Calculated properties

Formula	Space group	Case	Method	Work function Φ [eV]
(110) tetragonal FeSc2Mg surface	P4/mmm, tetragonal	4.4 Å film	r2SCAN+SOC	3.39